[r²SCAN] Rb2TeO4 (Ama2, #40): nearest neighbours (Te–O) = 1.82 Å, nearest neighbours (Rb–O) = 2.86 Å